Calculated properties

With PBEsol on HSE06 geometries, we obtain for B on Si's site next to interstitial H in HfSiO4 (I41/amd) (charge -1, spin 1/2, about C1 symmetry) (remark: this charge is never the stable one) a total boron spin population of 0.39 electrons, a total hydrogen spin population of 0.00 electrons, a total hafnium spin population of 0.12 electrons, a total oxygen spin population of 0.35 electrons and a total silicon spin population of 0.14 electrons. With HSE06 on r²SCAN geometries, we obtain for ZnO (P63mc) (wurtzite structure, under a constant hydrostatic pressure of 4 GPa, in tension along [2-1-10], other stresses relaxed, stress and strain counted from the hydrostatic state) (remark: on a coarse k-mesh that may miss the band edges) a bandgap at the r2SCAN peak stress of 2.54 eV.